crystal	symmetry	system	method	remark	result
monoclinic HfO₂	-	O vacancy complexed with a substitutional S impurity at the O site (V_O–S_O), net charge -2, at the O lattice position having 3 Hf atoms 2.04 to 2.14 Å away	r2SCAN	such values missed their lab check, which had only other elements; the frozen core may make Hf's shifts 10 to 20% too large	initial-state Hf 4f binding-energy shift from the perfect crystal (one atom 1.8 Å from the defect's centre) -0.89 eV; initial-state Hf 4f binding-energy shift from the perfect crystal (one atom 2.5 Å from the defect's centre) -0.81 eV; initial-state Hf 4f binding-energy shift from the perfect crystal (one atom 2.6 Å from the defect's centre, the lower in value of 2 sorts there) -0.94 eV; initial-state Hf 4f binding-energy shift from the perfect crystal (one atom 2.6 Å from the defect's centre, the higher in value of 2 sorts there) -0.47 eV; initial-state Hf 4f binding-energy shift from the perfect crystal (one atom 3.6 Å from the defect's centre) -0.75 eV; initial-state Hf 4f binding-energy shift from the perfect crystal (one atom 4.2 Å from the defect's centre) -0.57 eV
(110) facet of MgF₂	-	ligand transfer F* + SiHCl(CH3)2 → Cl* + SiHF(CH3)2, which hands Cl to a top Mg atom (originally bonded to 5 F), cell area 1.58 nm²	ωB97M-V//r2SCAN+rVV10	not checked against measurements	energy of the most strongly bound state found (relative to the separated reactants) -1.32 eV
V_O+H complex in a-InSnO with In:Sn = 9:1	-	per-site values, averaged	HSE06	a learned potential made the glass; not checked against measurements; leaves out levels buried in the valence band, so may be too shallow; some of its traps are shallow in r2SCAN, and may ionise in a larger cell	filled Kohn-Sham defect level relative to the conduction band minimum (charge -1) -0.44 eV
W diffusion along the Σ19 (116)[1-10] symmetric tilt grain boundary in bcc Mo	-	-	PBEsol	the same calculation in r2SCAN missed its lab check; may depend on the cell's width	migration barrier of the pair of substitutional W and a vacancy on Mo sites (along [1-10]) 1.18 eV
O/W(110) (2×1), θ = 0.5 ML, threefold-hollow adsorption	-	recoil ejection of WO from the surface, WO with its shared ligands kicked outward normal to the surface, its W bonded to 10 surface W atoms and its O atoms making 2 bonds to surface W, W 1.20 Å under the uppermost atom, 1.13 nm², 0 K, one run at 10.74 eV recoil, fragment being the kicked atoms carrying any ligands that held on, minus any that split away	r2SCAN molecular dynamics	-	rise of the departing fragment (at 202.41 fs) 3.51 Å; rise of the departing fragment (at 268.41 fs) 4.00 Å; rise of the departing fragment (at 349.4 fs) 4.50 Å
bond cleavage in CH₂NH₂* yielding CH₂* and NH₂* on the Sc/Si-terminated (010) facet of ScSi (axes chosen so that c < a < b)	-	-	r2SCAN+rVV10//rev-vdW-DF2	not checked against measurements	reaction energy (each species adsorbed separately) -0.63 eV
dissociation of aqueous [RhCl(H₂O)₅]²⁺ into [RhCl(OH)(H₂O)₄]⁺ and H⁺	-	-	r2SCAN-D4/SMD//B3LYP-D4 with 12 explicit outer waters	the same calculation in ωB97M-V/SMD missed its lab check; the method's mean absolute error on like measurements is 2.6 log units	pKa at 25 °C -0.8
non-crystalline In–Ga–Zn oxide with [In]:[Ga]:[Zn] = 10:1:1	-	O atom (bonded to 3 In and 1 Ga at 1.90 to 2.41 Å), defect-free, melt-quenched sample 6	LAK on r2SCAN geometries	such values missed their lab check; a learned potential made the glass; the sign means little, as η is near 1	quadrupole coupling C_Q of ¹⁷O -2.25 MHz
TiTaN₂	I4₁/amd	vacancy-mediated Bi diffusion, alloy with ordered site occupancy, diffusing atom at a N lattice site, forming a pair with a missing N atom	PBEsol on r2SCAN geometries	not checked against measurements; activation energies built on it missed their lab check	migration barrier (along [010]) 2.78 eV; upper bound on the migration barrier (in all three dimensions) 2.90 eV; top of the highest hop in which the guest moves (above the lowest guest-vacancy pair) 1.59 eV
fourth transition state in the aqueous cleavage of the Si-N bond of SiF3-NHSi(NH2)3 (a cluster model of silicon nitride) by acid hydrolysis with H3O⁺	-	3 further explicit waters, etchant at 1 mol/L, associative path; at this point: Si-N breaks	B3LYP-D4/C-PCM	-	Si-N distance (bond to the leaving group) 2.317 Å; magnitude of the imaginary frequency 138 cm-1
aqueous reaction C6H16Si4 (SMILES C1[SiH]2C[SiH]3C[SiH]1C[SiH](C2)C3) + H2O → C6H18OSi4 (SMILES C[SiH]1C[SiH]2C[SiH](O)C[SiH](C1)C2)	-	1 M undissociated species in pure water, implicit solvent only	ωB97M-V/SMD//B3LYP-D4	checked against only a few measurements	Gibbs energy of reaction at 25 °C -55.0 kJ/mol; electronic energy of reaction -80.0 kJ/mol
amorphous Ga-Zn oxide (Ga:Zn = 1:1)	-	O atom (neighbours Ga at 1.82 Å (which has 4 O), Ga at 1.93 Å (5 O), Zn at 2.01 Å (4 O); 1.91 Å from the defect) at an O vacancy (charge +2; the missing O was bonded to 2 Ga and 1 Zn; nearest metals Zn at 2.1 Å, Ga at 2.1 Å, Ga at 2.5 Å, Ga at 3.1 Å and Ga at 3.7 Å), 1 eV broadening, energy scale calibrated to ZnO's measured peak	LAK with a full core hole on r2SCAN geometries	not checked against measurements; a learned potential made the glass; includes a lasting rearrangement of the glass	peak cross-section of the O K-edge absorption (1st of 2 peaks) 1.18 Mb; peak cross-section of the O K-edge absorption (2nd of 2 peaks) 0.47 Mb
GaN	-	substitutional Sc impurity at the Ga site complexed with a substitutional Li impurity at the Ga site (Sc_Ga–Li_Ga), charge 0, spin 1, about Cs symmetry, nucleus: N with 3 Ga at 1.94 to 1.96 Å and 1 Li at 2.22 Å, with the most spin, mean of 2 alike	HSE06	-	principal ¹⁴N hyperfine value (smallest in size) -4.31 MHz; principal ¹⁴N hyperfine value (middle in size) -4.68 MHz; principal ¹⁴N hyperfine value (largest in size) 48.2 MHz; core-polarization part of the isotropic ¹⁴N hyperfine coupling -17.9 MHz
0.9 S/nm² adsorbed on the initially bare 4H-SiC (112̄0) surface	-	reaction S(g) → S(surface), cell area 1.07 nm²	r2SCAN+rVV10	this method missed its lab check on metals	mean reaction energy (from zero up to this coverage) -4.52 eV
WC	P6̄m2	WC-type, equibiaxial tensile strain in the (0001) plane, relaxed along the plane normal	r2SCAN	past the first instability in r2SCAN	volume change (at 16% biaxial strain) 29.0 %; volume change (at 18% biaxial strain) 32.6 %; volume change (at 20% biaxial strain) 36.1 %; volume change (at 22% biaxial strain) 38.5 %
surface dissociation step CH₃NCH* + * → CH₃NC* + H* on Al/Ru-terminated RuAl(110)	-	-	r2SCAN+rVV10//rev-vdW-DF2	not checked against measurements; the slab's lower magnetic state isn't used	reaction energy (each species adsorbed separately) -0.14 eV